First-principles data

r2SCAN meta-GGA predicts that cubic Ti3TaN (#221) (partner: Mg(0001)) has a work of adhesion W_ad on Mg(0001) (r2SCAN) of 2.44 J m⁻² and a wetting ratio with the magnesium (0001) surface calculated using the r²SCAN meta-GGA of 2.00. r2SCAN+rVV10 predicts that platinum(111)/NbPd3(112) has an interface separation energy of 4.85 J m⁻², a shortest nearest-neighbor distance across the interface of 2.63 angstrom and a ΔΦ (Pt relative to NbPd3) of 0.917 eV. r2SCAN+rVV10 with HSE06 band edges gives Fm-3m Cu(100) on Pnma CaSnO3(010) (remark: this method failed a lab check: a barrier's change between two metals on one substrate) a barrier height Φ_Bn of 1.29 eV and a barrier height Φ_Bp of 2.92 eV. r2SCAN+rVV10 predicts that Fm-3m KCl(100) on F-43m CdSe(110), fit 2 has an interface separation energy of 0.197 J m⁻², a shortest nearest-neighbor distance across the interface of 2.73 angstrom and an interface dipole of -0.837 eV. r2SCAN+rVV10 gives Ti2AlN(0001)/gallium antimonide (111)A, fit 2 (remark: this method failed a lab check: work of separation) an interface separation energy of 3.21 J m⁻². r2SCAN+rVV10 gives P42/mnm RuO2(110) on I4/mmm SrO2(001) (remark: this method failed a lab check: work of separation) an interface separation energy of 0.706 J m⁻². r2SCAN+rVV10 predicts that ruthenium(10-10)/LaPd3(100) has an interface separation energy of 3.84 J m⁻², a shortest nearest-neighbor distance across the interface of 2.48 angstrom and a ΔΦ (Ru relative to LaPd3) of -0.0913 eV. HSE06 + spin-orbit coupling gives Al0.0625Ga0.9375As0.4375Sb0.5625/GaAs0.125Sb0.875 on InP(001) a conduction band offset of GaAs0.125Sb0.875 with respect to Al0.0625Ga0.9375As0.4375Sb0.5625 of 0.209 eV, a valence band offset of Al0.0625Ga0.9375As0.4375Sb0.5625 with respect to GaAs0.125Sb0.875 of -0.328 eV, a theoretical band gap E_g of Al0.0625Ga0.9375As0.4375Sb0.5625 of 0.777 eV and a theoretical band gap E_g of GaAs0.125Sb0.875 of 0.659 eV.